Computed values

a cubic lanthanum hafnate (110)/cubic silicon (110) junction was studied in r²SCAN+rVV10, where its ideal work of separation (W_sep) equals 1.24 J m-2, its shortest interatomic distance across the interface equals 1.70 angstrom and its interface dipole equals -1.95 eV.
a titanium dioxide (112) [I4_1/amd]/tetragonal thorium oxysulfide (001) junction was studied in r²SCAN+rVV10, where its ideal work of separation (W_sep) equals 1.45 J m-2, its shortest interatomic distance across the interface equals 2.41 angstrom and its interface dipole equals -0.12 eV.
Within r²SCAN+rVV10, P4/nmm ZrSiSe(001) on P4/mbm Nb3B2(100) is found to have an ideal work of separation (W_sep) of 1.61 J m-2, a shortest interatomic distance across the interface of 2.48 angstrom and a Φ(ZrSiSe) − Φ(Nb3B2) of 0.94 eV.
Within r²SCAN+rVV10, F-43m ZnS(110) on P21/c Ba2TiO4(10-1) is found to have an ideal work of separation (W_sep) of 0.83 J m-2, a shortest interatomic distance across the interface of 1.93 angstrom and an interface dipole of 1.55 eV.
Within r²SCAN+rVV10, a hexagonal titanium (10-10)/trigonal CaZn2As2 (10-11) junction (remark: this method failed a lab check: work of separation) is found to have an ideal work of separation (W_sep) of 2.16 J m-2.
a Cu3Au-type VIr3 (100)/tetragonal BaNb7O9 (001) junction was studied in r²SCAN+rVV10, where its ideal work of separation (W_sep) equals 2.13 J m-2, its shortest interatomic distance across the interface equals 2.15 angstrom and its Φ(VIr3) − Φ(BaNb7O9) equals 2.27 eV.
Within r²SCAN+rVV10, Pm-3m Ti3AlN(111) on C2/c SnNb2O6(100) (remark: this method failed a lab check: work of separation) is found to have an ideal work of separation (W_sep) of 1.90 J m-2.
Within r²SCAN+rVV10, the indium oxide (0001) (corundum structure)–silver (111) interface (remark: this method failed a lab check: a work of adhesion's change between two substrates) is found to have a separation work of 1.18 J m-2, a work of adhesion (capped at twice the metal surface energy) of 1.18 J m-2 and a Young–Dupré contact angle of 93 deg.
Within r²SCAN+rVV10, the tellurium dioxide (100) (paratellurite type)–copper (111) interface (remark: this method failed a lab check: a work of adhesion's change between two substrates) is found to have a separation work of 0.61 J m-2, a work of adhesion (capped at twice the metal surface energy) of 0.61 J m-2 and a Young–Dupré contact angle of 132 deg.
Within r²SCAN+rVV10, a tetragonal zinc tin arsenide (110)/tetragonal AlInAs2 (100) [zincblende (110)] junction is found to have an ideal work of adhesion of 1.70 J m-2, a shortest interatomic distance across the interface of 2.43 angstrom and an interface dipole of 0.00 eV.
Within r²SCAN+rVV10, the Ta-terminated tantalum diboride (0001) (aluminium diboride type)–CuAu (101) interface is found to have a separation work of 4.09 J m-2, a work of adhesion (capped at twice the metal surface energy) of 2.81 J m-2, a Young–Dupré contact angle of 0 deg and a metal–substrate distance of 2.17 angstrom.
Within r²SCAN+rVV10, a cubic Laves phase MgCu2 (111)/hexagonal perovskite Ba5Ta4O15 (0001) junction (remark: this method failed a lab check: work of separation) is found to have an ideal work of separation (W_sep) of 1.47 J m-2.
Within r²SCAN+rVV10, a cubic zinc sulfide (110)/cubic aluminum phosphide (110) junction is found to have an ideal work of adhesion of 1.86 J m-2, a shortest interatomic distance across the interface of 2.32 angstrom and an interface dipole of -0.15 eV.
Within r²SCAN+rVV10, the lanthanum aluminate (10−14) (rhombohedral perovskite type)–cadmium (0001) interface (remark: this method failed a lab check: a work of adhesion's change between two substrates) is found to have a separation work of 0.62 J m-2, a work of adhesion (capped at twice the metal surface energy) of 0.62 J m-2 and a Young–Dupré contact angle of 69 deg.
a tetragonal barium molybdate (001)/cubic germanium (100) junction was studied in r²SCAN+rVV10, where its ideal work of separation (W_sep) equals 0.67 J m-2, its shortest interatomic distance across the interface equals 1.99 angstrom and its interface dipole equals -1.34 eV.
Within r²SCAN+rVV10, a hexagonal Zr5Si3 (0001)/trigonal tin diselenide (0001) junction (remark: this method failed a lab check: work of separation) is found to have an ideal work of separation (W_sep) of 3.36 J m-2.
Within r²SCAN+rVV10, P-6c2 BaTiSi3O9(0001) on R3m MoS2(0001) is found to have an ideal work of separation (W_sep) of 0.33 J m-2, a shortest interatomic distance across the interface of 3.05 angstrom and an interface dipole of 0.17 eV.
a D8m pentatungsten trisilicide (100)/orthorhombic vanadium monoboride (010) junction was studied in r²SCAN+rVV10, where its ideal work of separation (W_sep) equals 4.18 J m-2, its shortest interatomic distance across the interface equals 2.15 angstrom and its Φ(W5Si3) − Φ(VB) equals 0.45 eV.
a rhombohedral aluminum carbide (0001)/rhombohedral indium monoselenide (0001) junction was studied in r²SCAN+rVV10, where its ideal work of separation (W_sep) equals 0.30 J m-2, its shortest interatomic distance across the interface equals 3.32 angstrom and its interface dipole equals -0.08 eV.
a pyrochlore-type lanthanum zirconate (110)/monoclinic arsenic triselenide (010) junction was studied in r²SCAN+rVV10, where its ideal work of separation (W_sep) equals 0.32 J m-2, its shortest interatomic distance across the interface equals 2.64 angstrom and its interface dipole equals -0.15 eV.
Within r²SCAN+rVV10, a hexagonal thulium (0001)/rhombohedral bismuth (0001) junction is found to have an ideal work of separation (W_sep) of 1.39 J m-2, a shortest interatomic distance across the interface of 2.92 angstrom and a Φ(Tm) − Φ(Bi) of -0.52 eV.
a tetragonal Zr9S2 (001)/NaCl-type sodium iodide (100) junction was studied in r²SCAN+rVV10 (remark: this method failed a lab check: work of separation), where its ideal work of separation (W_sep) equals 0.78 J m-2.
Within r²SCAN+rVV10, Pm-3m KMgH3(110) on R-3c GaF3(10-14) is found to have an ideal work of separation (W_sep) of 1.79 J m-2, a shortest interatomic distance across the interface of 1.56 angstrom and an interface dipole of -2.46 eV.
Within r²SCAN+rVV10, a fcc copper (111)/delafossite PtCoO2 (0001) junction is found to have an ideal work of separation (W_sep) of 5.00 J m-2, a shortest interatomic distance across the interface of 2.40 angstrom and a Φ(Cu) − Φ(PtCoO2) of -0.28 eV.